Task: estimate the r2SCAN result for L21 AlZrPd₂.
Answer: formation energy from the elements -0.83 eV/atom

Task: estimate the r2SCAN result for Sr₃LuP₃O₁₂ (space group R3c).
Answer: formation energy from the elements -3.14 eV/atom

Q: What does r2SCAN give for Au₂NaKH₆ (space group P4/m)?
A: The formation energy from the elements is -0.15 eV/atom.

Q: What does r2SCAN give for TiMnCo3Ge (space group P3m1)?
A: The formation energy from the elements is -0.38 eV/atom.

Q: What does r2SCAN give for ZnTbSbO (space group P4/nmm)?
A: The formation energy from the elements is -1.89 eV/atom.

Q: What does PBE give for In₅RuTh (space group P4/mmm)?
A: The formation energy from the elements is -0.25 eV/atom.

Task: estimate the r2SCAN result for Sr2BiNbO6 (space group R3).
Answer: formation energy from the elements -2.68 eV/atom

Task: estimate the r2SCAN result for Zr₃Si (space group Pnma).
Answer: formation energy from the elements -0.55 eV/atom
Experimentally, Zr3Si (P42/n) has a formation enthalpy of -52 kcal/mol (single crystal, 298.15 K).

Q: What does r2SCAN+rVV10 give for PdCs₂S₂ (space group Immm)?
A: The formation energy from the elements is -1.09 eV/atom.

Q: What does r2SCAN give for InMgLa (space group P6̄2m)?
A: The formation energy from the elements is -0.54 eV/atom.

Q: What does r2SCAN give for CuNi₂Ti (space group Pmmn)?
A: The formation energy from the elements is -0.33 eV/atom.

Q: What does r2SCAN+rVV10 give for CeCaLi₂F₈ (space group I4̄)?
A: The formation energy from the elements is -3.84 eV/atom.